α-quartz SiO2(0001) with 9.7 F per nm², etch step (*O)SiF3 + HCl(g) → *OH + SiClF3(g) (HCl breaking the last Si-O back bond; once the site has reacted with 1 HF), 1.44 nm² cell by r2SCAN+rVV10 → r(O–H) (newly formed bond, product) 0.97 Å